First-principles data

Sc2MnGa5 [I4/mmm]; r2SCAN meta-GGA; Ga 4p orbital occupancy per atom 2.2; Ga 4p-band center vs. E$_{F}$ (occupied states) -3.55 eV
NH$_{4}$InCl$_{4}$ [I4$_{1}$/a]; r2SCAN+rVV10; In 5p orbital occupancy per atom 0.8; centre of gravity of the occupied In 5p states with respect to the top of the valence band -1.98 eV; Cl 3p orbital occupancy per atom 5.5; centre of gravity of the occupied Cl 3p states with respect to the top of the valence band -0.96 eV
Ga$_{2}$Mg$_{9}$Ba [I4$_{1}$/amd]; r2SCAN meta-GGA; Ba 5p orbital occupancy per atom 6.0; Ba 5p-band center vs. E$_{F}$ (occupied states) -14.15 eV; Ga 4s orbital occupancy per atom 1.7; Ga 4s-band center vs. E$_{F}$ (occupied states) -6.44 eV; Ga 4p orbital occupancy per atom 3.8; Ga 4p-band center vs. E$_{F}$ (occupied states) -2.53 eV
WHfNa$_{2}$O$_{6}$ [R$\bar{3}$]; r2SCAN meta-GGA; Hf 5d orbital occupancy per atom 1.7; centre of gravity of the occupied Hf 5d states with respect to the top of the valence band -3.07 eV; W 5d orbital occupancy per atom 3.0; centre of gravity of the occupied W 5d states with respect to the top of the valence band -4.20 eV; O 2p orbital occupancy per atom 5.0; centre of gravity of the occupied O 2p states with respect to the top of the valence band -2.12 eV
GaCuRhCa$_{2}$ [Imm2]; r2SCAN meta-GGA; Ga 4p orbital occupancy per atom 2.8; Ga 4p-band center vs. E$_{F}$ (occupied states) -2.57 eV
BaCu2F7 [C2/c]; r2SCAN meta-GGA; Ba 5p orbital occupancy per atom 6.0; Ba 5p-band center vs. E$_{F}$ (occupied states) -10.51 eV; Cu 3d orbital occupancy per atom 8.9; Cu 3d-band center vs. E$_{F}$ (occupied states) -3.53 eV; F 2p orbital occupancy per atom 5.7; F 2p-band center vs. E$_{F}$ (occupied states) -3.87 eV
SnCr$_{2}$Rb$_{2}$Se$_{6}$ [C2/m]; r2SCAN+rVV10; Sn 5p orbital occupancy per atom 2.0; Se 4p orbital occupancy per atom 4.7; centre of gravity of the occupied Se 4p states with respect to the top of the valence band -2.20 eV
sarcopside-type trinickel bis(orthophosphate); r2SCAN+U; Ni 3d orbital occupancy per atom 8.2; centre of gravity of the occupied Ni 3d states with respect to the top of the valence band -2.52 eV; P 3p orbital occupancy per atom 1.0; centre of gravity of the occupied P 3p states with respect to the top of the valence band -5.70 eV; O 2p orbital occupancy per atom 5.1; centre of gravity of the occupied O 2p states with respect to the top of the valence band -3.54 eV
Sr2Au4Ge3Si [P-4m2]; r2SCAN meta-GGA; Au 5d orbital occupancy per atom 9.6; Au 5d-band center vs. E$_{F}$ (occupied states) -5.20 eV; Ge 4s orbital occupancy per atom 1.7; Ge 4s-band center vs. E$_{F}$ (occupied states) -8.56 eV; Ge 4p orbital occupancy per atom 3.3; Ge 4p-band center vs. E$_{F}$ (occupied states) -3.23 eV
Mn$_{2}$AgRbBr$_{6}$ [C2/c]; r2SCAN+U+rVV10; Rb 4p orbital occupancy per atom 6.0; centre of gravity of the occupied Rb 4p states with respect to the top of the valence band -9.31 eV; Ag 4d orbital occupancy per atom 9.9; centre of gravity of the occupied Ag 4d states with respect to the top of the valence band -1.81 eV; Mn 3d orbital occupancy per atom 5.2; centre of gravity of the occupied Mn 3d states with respect to the top of the valence band -3.24 eV
Al$_{6}$Pt$_{3}$La [P2$_{1}$/m]; r2SCAN meta-GGA; Al 3p orbital occupancy per atom 2.1; Al 3p-band center vs. E$_{F}$ (occupied states) -3.62 eV
GaInSr$_{2}$ [P4/mmm]; r2SCAN meta-GGA; In 5s orbital occupancy per atom 1.6; In 5s-band center vs. E$_{F}$ (occupied states) -5.24 eV; In 5p orbital occupancy per atom 2.7; In 5p-band center vs. E$_{F}$ (occupied states) -1.31 eV; Ga 4s orbital occupancy per atom 1.7; Ga 4s-band center vs. E$_{F}$ (occupied states) -5.68 eV